{"formula": "a-In-Ga-O (cation ratio In:Ga = 1:5)", "case": "O atom (bonded to 3 Ga; 3.09 Å from the defect) at interstitial H (charge -1; as a hydroxyl; nearest metals Ga at 2.6 Å, Ga at 2.6 Å, Ga at 2.7 Å, Ga at 2.8 Å and Ga at 2.8 Å)", "xc": "LAK on r2SCAN geometries", "remark": "such values missed their lab check; a learned potential made the glass; metals trap two of the electrons, and in HSE06 such forms are almost never as stable as charge +1; includes a lasting rearrangement of the glass", "nuclear quadrupole coupling constant C_Q of ¹⁷O [MHz]": -3.68}
{"formula": "low-density non-crystalline InGaZnO4 (mass density 5.53 g/cm³)", "case": "O atom (bonded to 1 In, 1 Ga and 1 Zn; 3.87 Å from the defect) at interstitial H (charge -1; as H on metal; nearest metals In at 1.7 Å, Ga at 2.9 Å, In at 2.9 Å, Ga at 3.4 Å and Ga at 3.5 Å)", "xc": "LAK on r2SCAN geometries", "remark": "such values missed their lab check; a learned potential made the glass; usually not the lowest form at this charge; includes a lasting rearrangement of the glass", "nuclear quadrupole coupling constant C_Q of ¹⁷O [MHz]": 3.76}
{"formula": "amorphous oxide with a metal composition of In:Ga:Zn = 2:1:2", "case": "O atom (bonded to 1 In and 2 Ga; 3.03 Å from the defect) at interstitial H (charge -1; as H on metal; nearest metals Ga at 1.6 Å, Ga at 2.1 Å, Zn at 2.9 Å, Ga at 3.2 Å and Ga at 3.2 Å)", "xc": "r²SCAN", "remark": "such values missed their lab check; a learned potential made the glass; usually not the lowest form at this charge; the sign means little, as η is near 1", "nuclear quadrupole coupling constant C_Q of ¹⁷O [MHz]": 4.85, "asymmetry η_Q of the quadrupole coupling tensor": 0.90}
{"formula": "amorphous oxide with a metal composition of In:Ga:Zn = 10:1:1", "case": "O atom (bonded to 4 In; 2.47 Å from the defect) at an O vacancy (charge +2; the missing O was bonded to 3 In and 1 Zn; nearest metals In at 2.5 Å, In at 2.5 Å, In at 2.6 Å, Zn at 2.7 Å and In at 3.3 Å)", "xc": "r²SCAN", "remark": "such values missed their lab check; a learned potential made the glass", "nuclear quadrupole coupling constant C_Q of ¹⁷O [MHz]": 2.76, "asymmetry η_Q of the quadrupole coupling tensor": 0.69}
{"formula": "amorphous oxide with a metal composition of In:Ga:Zn = 2:2:1", "case": "O atom (bonded to 3 In and 1 Zn; 3.38 Å from the defect) at interstitial H (charge -1; as a hydroxyl; nearest metals In at 2.5 Å, In at 2.7 Å, Ga at 2.8 Å, In at 2.8 Å and In at 2.9 Å)", "xc": "LAK on r2SCAN geometries", "remark": "such values missed their lab check; a learned potential made the glass; metals trap two of the electrons, and in HSE06 such forms are almost never as stable as charge +1", "nuclear quadrupole coupling constant C_Q of ¹⁷O [MHz]": -2.11}
{"formula": "amorphous oxide with a metal composition of In:Ga:Zn = 3:1:2", "case": "O atom (bonded to 4 Zn; 3.40 Å from the defect) at an O vacancy holding one H (charge +1; as H on metal; the missing O was bonded to 2 In and 2 Zn; nearest metals Zn at 1.8 Å, In at 2.1 Å, In at 2.5 Å, Zn at 2.6 Å and In at 3.1 Å)", "xc": "HSE06 on r2SCAN geometries", "remark": "such values missed their lab check; a learned potential made the glass", "nuclear quadrupole coupling constant C_Q of ¹⁷O [MHz]": 2.09}
{"formula": "amorphous In-Zn oxide (In:Zn = 1:1)", "case": "O atom (bonded to 2 In and 2 Zn; 3.07 Å from the defect) at interstitial H (charge -1; as H on metal; nearest metals Zn at 1.6 Å, In at 2.1 Å, In at 2.3 Å, Zn at 2.6 Å and Zn at 3.1 Å)", "xc": "r²SCAN", "remark": "such values missed their lab check; a learned potential made the glass; usually not the lowest form at this charge; includes a lasting rearrangement of the glass", "nuclear quadrupole coupling constant C_Q of ¹⁷O [MHz]": 4.41, "asymmetry η_Q of the quadrupole coupling tensor": 0.24}
{"formula": "amorphous In-Ga-Zn oxide (In:Ga:Zn = 4:2:3)", "case": "O atom (bonded to 2 In and 2 Zn; 2.72 Å from the defect) at interstitial H (charge -1; as a hydroxyl; nearest metals Zn at 2.3 Å, Zn at 2.3 Å, Zn at 2.5 Å, In at 2.7 Å and In at 3.1 Å)", "xc": "HSE06 on r2SCAN geometries", "remark": "such values missed their lab check; a learned potential made the glass; it may ionize in a larger cell; metals trap two of the electrons, and in HSE06 such forms are almost never as stable as charge +1; the sign means little, as η is near 1", "nuclear quadrupole coupling constant C_Q of ¹⁷O [MHz]": 2.21}
{"formula": "a-In-Zn-O (cation ratio In:Zn = 1:3)", "case": "O atom (bonded to 1 In and 3 Zn; 3.76 Å from the defect) at an O vacancy (charge +2; the missing O was bonded to 3 In and 1 Zn; nearest metals In at 2.0 Å, In at 2.2 Å, In at 2.6 Å, Zn at 2.8 Å and Zn at 2.9 Å)", "xc": "HSE06 on r2SCAN geometries", "remark": "such values missed their lab check; a learned potential made the glass; includes a lasting rearrangement of the glass", "nuclear quadrupole coupling constant C_Q of ¹⁷O [MHz]": -2.92}
{"formula": "a-In-Ga-O (cation ratio In:Ga = 1:1)", "case": "O atom (bonded to 3 In and 1 Ga; 2.65 Å from the defect) at an O vacancy holding one H (charge -1; as H on metal; the missing O was bonded to 3 In and 1 Ga; nearest metals Ga at 1.7 Å, In at 1.8 Å, In at 2.5 Å, Ga at 3.6 Å and Ga at 3.7 Å)", "xc": "r²SCAN", "remark": "such values missed their lab check; a learned potential made the glass; metals trap two of the electrons, and in HSE06 such forms are almost never as stable as charge +1", "nuclear quadrupole coupling constant C_Q of ¹⁷O [MHz]": -1.96, "asymmetry η_Q of the quadrupole coupling tensor": 0.80}
{"formula": "amorphous oxide with a metal composition of In:Ga:Zn = 1:1:2", "case": "O atom (bonded to 3 Zn; to 4 Zn without the defect; 2.59 Å from the defect) at an O vacancy holding one H (charge +1; as H on metal; the missing O was bonded to 1 In, 1 Ga and 2 Zn; nearest metals Zn at 1.9 Å, Ga at 1.9 Å, In at 2.2 Å, Zn at 2.4 Å and In at 3.4 Å)", "xc": "HSE06 on r2SCAN geometries", "remark": "such values missed their lab check; a learned potential made the glass", "nuclear quadrupole coupling constant C_Q of ¹⁷O [MHz]": 2.95}
{"formula": "amorphous In-Ga-Zn oxide (In:Ga:Zn = 2:1:1)", "case": "O atom (bonded to 3 In and 1 Zn; 2.71 Å from the defect) at interstitial H (charge -1; as a hydroxyl; nearest metals In at 2.6 Å, Zn at 2.6 Å, In at 2.6 Å, In at 2.6 Å and Zn at 2.7 Å)", "xc": "LAK on r2SCAN geometries", "remark": "such values missed their lab check; a learned potential made the glass; it may ionize in a larger cell; metals trap two of the electrons, and in HSE06 such forms are almost never as stable as charge +1", "nuclear quadrupole coupling constant C_Q of ¹⁷O [MHz]": 2.38}